{"compound": "3R-gallium selenide", "system": "vanadium at the Ga position (site 2 of 2), 12.5% V", "method": "DFT (LDA)", "net spin moment of the cell [μB]": 2, "largest spin moment on one atom [μB]": 2.228}
{"compound": "Cd2ZnS2Se", "space_group": "P3m1", "system": "neutral F interstitial, 24-atom cell", "method": "DFT (LDA)", "remark": "doubtful", "net spin moment of the cell [μB]": 0.000, "largest spin moment on one atom [μB]": 0.000}
{"compound": "La3Rh4Ga2", "space_group": "C2/m", "system": "(0 1 0) facet, 8.4 Å film", "method": "SOGGA", "density of states within about 0.2 eV of the Fermi level [states/eV per atom]": 0.710}
{"compound": "anti-CdI2-type dititanium oxide", "space_group": "P-3m1", "method": "DFT (LDA)", "density of states within about 0.4 eV of the Fermi level [states/eV per atom]": 0.434}
{"compound": "Pt3Cu8", "space_group": "C2/m", "system": "Fe substituting for Pt (next to 11 Cu and 1 Pt), 1 in 9", "method": "DFT-r2SCAN", "lattice constant a [Å]": 8.191, "lattice constant b [Å]": 3.706, "lattice constant c [Å]": 9.446, "mean distance from the doped site to its 12 nearest neighbours [Å]": 2.586, "change in volume per atom [%]": -0.600}
{"compound": "NbIr2Rh", "space_group": "P4/mmm", "system": "neutral C at an interstitial site (C_i), 32-atom cell, from the pure elements", "method": "PET-MAD-S 1.6 (machine-learned potential)", "formation energy [eV]": 2.05}
{"compound": "AmCl3 (americium(III) chloride)", "space_group": "P63/m", "system": "neutral O at an interstitial site (O_i), 24-atom cell", "method": "DFT-PBEsol", "largest spin moment on one atom [μB]": 5.815}
{"compound": "Pt3Pd5", "space_group": "R-3m", "system": "neutral Pt vacancy (V_Pt), 32-atom cell, Pt-rich", "method": "rVV10", "remark": "doubtful: it includes the strain energy of another functional's geometry", "formation energy [eV]": 0.82}
{"compound": "AuCuSn2", "space_group": "P-1", "system": "Sb at the Sn position (Sb_Sn) (site 3 of 3), 1 in 12", "method": "optPBE-vdW", "density of states within about 0.4 eV of the Fermi level [states/eV per atom]": 0.378}
{"compound": "lithium niobate-type magnesium titanate", "system": "Au at the Ti position (Au_Ti), 1 in 8", "method": "LDA+U", "remark": "doubtful", "calculated widest gap near the Fermi level [eV]": 1.488, "experiment": "undoped MgTiO3 (R-3): band gap = 3.7 eV (298 K)"}
{"compound": "CuSe2 (copper diselenide)", "space_group": "P63/mmc", "system": "(10-10) facet, 9.8 Å film", "method": "DFT-HSE06", "work function [eV]": 5.40}
{"compound": "AgCuO2", "space_group": "P63/mmc", "system": "Cd at the Cu position (Cd_Cu), 1 in 8", "method": "PBEsol+DMFT", "largest lasting moment of a d shell in the paramagnet [μB]": 0.589, "largest instantaneous moment of a d shell [μB]": 0.987}